DFT-HSE06 gives AgIrS2 [P-3m1] an electron band mass of 0.29 m0.